First-principles data

Q: What does mBEEF give for a (110)-oriented TiIr₂In surface (P4/mmm) (t_film = 8.4 Å) (remark: doubtful: it includes the strain energy of another functional's geometry)?
A: The surface energy is 1.9 J/m².

Q: What does SevenNet-0 (machine-learned potential) give for a (100)-oriented MgLaIrGe₂ surface (I-4m2) (t_film = 6.2 Å)?
A: The surface energy is 0.9 J/m².

Task: estimate the WC result for a (100)-oriented SrMg₂Bi₂ surface (C2/m) (t_film = 9.8 Å) (remark: doubtful: it includes the strain energy of another functional's geometry).
Answer: surface energy 0.7 J/m²

Task: estimate the HSE06 hybrid DFT result for a (10-11)-oriented ZrTi₆Sb₆ surface (P6/mmm) (t_film = 12.9 Å) (remark: doubtful: it includes the strain energy of another functional's geometry).
Answer: surface energy 1.3 J/m²

Task: estimate the DFT (PBEsol) result for a (100)-oriented CsAg₃Se₂ surface (C2/m) (t_film = 15.2 Å).
Answer: surface energy 0.5 J/m²

Task: estimate the r2SCAN meta-GGA result for a (110)-oriented Y₂PtAl surface (P4/mmm) (t_film = 7.5 Å).
Answer: surface energy 1.2 J/m²

Task: estimate the r2SCAN meta-GGA result for the (010) surface of Zr3Ni2Si4 (C2/m) (7.8 Å film).
Answer: surface energy 2.0 J/m²

Task: estimate the DFT (PBEsol) result for a (100) slab of rhodium(III) oxide(II) (t_film = 7.2 Å).
Answer: surface energy 1.5 J/m²

Q: What does r2SCAN meta-GGA give for the (110) surface of Hf2NbCN2 (I4mm) (11.2 Å film)?
A: The surface energy is 1.6 J/m².

Q: What does DFT (PBEsol) give for a (001)-oriented HfTi₄C₂N₃ surface (C2/m) (t_film = 14.5 Å)?
A: The surface energy is 2.6 J/m².

Q: What does DFT (PBEsol) give for a (100)-oriented CaB₂C₂ surface (I4/mcm) (t_film = 10.7 Å)?
A: The surface energy is 2.6 J/m².

Q: What does r2SCAN meta-GGA give for a (010)-oriented Hf₂CuGe surface (P2₁/m) (t_film = 3.7 Å)?
A: The surface energy is 2.1 J/m².

Task: estimate the BEEF-vdW result for a (010)-oriented YRuSi surface (Pnma) (t_film = 8.6 Å) (remark: doubtful: it includes the strain energy of another functional's geometry).
Answer: surface energy 1.7 J/m²

Q: What does r2SCAN meta-GGA give for a (10-11)-oriented CoNi surface (R-3m) (t_film = 8.5 Å)?
A: The surface energy is 2.5 J/m².

Task: estimate the DFT-LDA result for a (110)-oriented HfTiMoCo surface (F-43m) (t_film = 8.8 Å) (remark: doubtful: it includes the strain energy of another functional's geometry).
Answer: surface energy 2.7 J/m²

Task: estimate the DFT (PBEsol) result for the (100) surface of BeZn3Te4 (I-42m) (11.9 Å film).
Answer: surface energy 0.9 J/m²

Q: What does MACE-MPA-0 (machine-learned potential) give for a (100)-oriented MgAuCu₂ surface (I4/mmm) (t_film = 7.7 Å)?
A: The surface energy is 1.0 J/m².

Q: What does DFT (PBEsol) give for a (11-20)-oriented V₂IrC surface (P6₃/mmc) (t_film = 4.2 Å)?
A: The surface energy is 3.5 J/m².

Task: estimate the HSE06 hybrid DFT result for the (101) surface of AuAg2S2 (I4/mmm) (3.6 Å film) (remark: doubtful: it includes the strain energy of another functional's geometry).
Answer: surface energy 0.4 J/m²

Task: estimate the HSE06 hybrid DFT result for the (100) surface of VPd2NiGe2 (P21/m) (12.4 Å film) (remark: doubtful: it includes the strain energy of another functional's geometry).
Answer: surface energy 0.9 J/m²

Q: What does r2SCAN+rVV10 give for a (110)-oriented Ti₃Pd₂ surface (P4/mmm) (t_film = 4.0 Å) (remark: doubtful: it includes the strain energy of another functional's geometry)?
A: The surface energy is 2.1 J/m².

Task: estimate the DFT-LDA result for the (010) surface of ZnTiN2 (Pna21) (16.2 Å film) (remark: doubtful: it includes the strain energy of another functional's geometry).
Answer: surface energy 1.9 J/m²

Task: estimate the LDA+U result for the (100) surface of Ca2ZnO3 (Immm) (9.7 Å film).
Answer: surface energy 1.7 J/m²

Q: What does SevenNet-0 (machine-learned potential) give for a (101)-oriented CaLaCo₄P₄ surface (P4/mmm) (t_film = 10.6 Å)?
A: The surface energy is 0.8 J/m².

Task: estimate the OFR2 result for the (001) surface of CaLaAgSe3 (P21/m) (17.9 Å film) (remark: doubtful: it includes the strain energy of another functional's geometry).
Answer: surface energy 0.4 J/m²

Q: What does r2SCAN+SOC give for a (11-20)-oriented strontium hexafluorotitanate surface (R-3m) (t_film = 7.2 Å) (remark: doubtful: it includes the strain energy of another functional's geometry)?
A: The surface energy is 0.2 J/m².

Q: What does r2SCAN+D4 give for a (11-20)-oriented CaMg₅As₄ surface (P-3m1) (t_film = 8.6 Å)?
A: The surface energy is 0.9 J/m².

Task: estimate the r2SCAN meta-GGA result for a (110)-oriented Fe₅Pt₃Pd₂ surface (P4/mmm) (t_film = 7.6 Å).
Answer: surface energy 2.2 J/m²

Q: What does r2SCAN meta-GGA give for a (110)-oriented Pt₂PdCu₃ surface (P4/mmm) (t_film = 5.8 Å)?
A: The surface energy is 1.9 J/m².

Task: estimate the DFT (PBEsol) result for a (10-10)-oriented Ru₅Rh surface (R32) (t_film = 6.7 Å).
Answer: surface energy 3.7 J/m²

Task: estimate the DFT (PBEsol) result for a (001)-oriented MgPd₇Sb₂As₂ surface (C2/m) (t_film = 15.0 Å).
Answer: surface energy 1.2 J/m²

Q: What does LDA (VWN) give for the (001) surface of CeSb (Fm-3m) (15.7 Å film) (remark: doubtful: it includes the strain energy of another functional's geometry)?
A: The surface energy is 0.8 J/m².